{"compound": "Hf3ZrPb8", "space_group": "Cm, monoclinic", "method": "DFT-r2SCAN", "density of states within about 0.4 eV of the Fermi level [states/eV per atom]": 0.409, "highest zone-centre vibration of the computed cell [cm⁻¹]": 152.1, "energy of mixing from ZrPb2 and HfPb2 in the Cmcm structure [meV/atom]": 0.203}
{"compound": "Ru2Rh4In5Ga", "space_group": "I4mm, tetragonal", "system": "+3% strain along the [110] axis, no transverse cell relaxation", "method": "DFT-HSE06", "density of states within about 0.4 eV of the Fermi level [states/eV per atom]": 0.235, "energy relative to the unstrained cell [meV/atom]": 11.25, "uniaxial stress, positive in tension [GPa]": 7.390}
{"compound": "MgHfNi2", "space_group": "Cmmm, orthorhombic", "method": "SOGGA", "density of states within about 0.4 eV of the Fermi level [states/eV per atom]": 0.626}
{"compound": "TaNbPt10", "space_group": "C2/m, monoclinic", "method": "DFT-r2SCAN", "density of states within about 0.4 eV of the Fermi level [states/eV per atom]": 0.714, "highest zone-centre vibration of the computed cell [cm⁻¹]": 187.3, "energy of mixing from NbPt5 and TaPt5 in the Cmmm structure [meV/atom]": -0.009}
{"compound": "ZrTiGeSi3", "space_group": "C2", "method": "MS2", "density of states within about 0.4 eV of the Fermi level [states/eV per atom]": 0.349}
{"compound": "YZnIn2", "space_group": "C2/m", "method": "LDA (VWN)", "density of states within about 0.4 eV of the Fermi level [states/eV per atom]": 0.379}
{"compound": "CrSi2-type TaGe2", "method": "HSE12s", "density of states within about 0.4 eV of the Fermi level [states/eV per atom]": 0.267}
{"compound": "Y2Hf2RuIr3", "space_group": "I4mm, tetragonal", "method": "DFT-r2SCAN", "density of states within about 0.4 eV of the Fermi level [states/eV per atom]": 0.429, "highest zone-centre vibration of the computed cell [cm⁻¹]": 208.8, "energy of mixing from YHfIr2 and YHfRu2 in the P4/mmm structure [meV/atom]": -22.39}
{"compound": "Hf3TiRh2", "space_group": "P4mm", "method": "mBEEF", "density of states within about 0.4 eV of the Fermi level [states/eV per atom]": 0.691}
{"compound": "BaAg2As4", "space_group": "Fddd", "method": "DFT-PBEsol", "density of states within about 0.4 eV of the Fermi level [states/eV per atom]": 0.109}
{"compound": "CrPd2Ni3P3", "space_group": "Amm2", "method": "TPSS", "density of states within about 0.4 eV of the Fermi level [states/eV per atom]": 0.443, "spin polarisation near the Fermi level [%]": -2.50, "largest spin moment on one atom [μB]": 2.035}
{"compound": "MnHfSb2", "space_group": "P-3m1, trigonal", "method": "DFT-r2SCAN", "density of states within about 0.4 eV of the Fermi level [states/eV per atom]": 0.377, "spin polarisation near the Fermi level [%]": 0.14, "largest spin moment on one atom [μB]": 4.148}
{"compound": "A15 Zr3Au", "space_group": "Pm-3n, cubic", "method": "SCAN+rVV10", "density of states within about 0.4 eV of the Fermi level [states/eV per atom]": 0.911}
{"compound": "ZrNbAl4", "space_group": "F-43m, cubic", "method": "DFT-r2SCAN", "density of states within about 0.4 eV of the Fermi level [states/eV per atom]": 0.402}
{"compound": "ZrTiN2", "space_group": "C2/m", "method": "SCAN+rVV10", "density of states within about 0.4 eV of the Fermi level [states/eV per atom]": 0.384}
{"compound": "CNb2", "space_group": "P-3m1, trigonal", "method": "DFT-PBEsol", "density of states within about 0.4 eV of the Fermi level [states/eV per atom]": 0.523, "highest zone-centre vibration of the computed cell [cm⁻¹]": 648.9}
{"compound": "ZrTi3N2", "space_group": "Imma, orthorhombic", "system": "pressurized to 2 GPa", "method": "r2SCAN+D3(BJ)", "density of states within about 0.4 eV of the Fermi level [states/eV per atom]": 0.476}
{"compound": "HfTa2Ti3N6", "space_group": "P-6m2, hexagonal", "method": "optB86b-vdW", "density of states within about 0.4 eV of the Fermi level [states/eV per atom]": 0.395}
{"compound": "WRuPtNi", "space_group": "Pmmm, orthorhombic", "method": "optB86b-vdW", "density of states within about 0.4 eV of the Fermi level [states/eV per atom]": 0.872}
{"compound": "HfTiMoCu", "space_group": "Imm2", "method": "r2SCAN+rVV10+SOC", "density of states within about 0.4 eV of the Fermi level [states/eV per atom]": 0.711}
{"compound": "TaAu4", "space_group": "I4/m, tetragonal", "method": "SG4", "density of states within about 0.4 eV of the Fermi level [states/eV per atom]": 0.652}
{"compound": "NiTe5", "space_group": "P2/m, monoclinic", "method": "HISS", "density of states within about 0.4 eV of the Fermi level [states/eV per atom]": 0.301}
{"compound": "In4AsP3", "space_group": "Pm-3m, cubic", "method": "DFT (LDA)", "density of states within about 0.4 eV of the Fermi level [states/eV per atom]": 0.484, "energy of mixing from InP and InAs in the Fm-3m structure [meV/atom]": 9.459}
{"compound": "Ba2Br5", "space_group": "Ibam, orthorhombic", "system": "(001)-plane biaxial strain: -2.25%", "method": "r2SCAN+SOC", "density of states within about 0.4 eV of the Fermi level [states/eV per atom]": 0.252}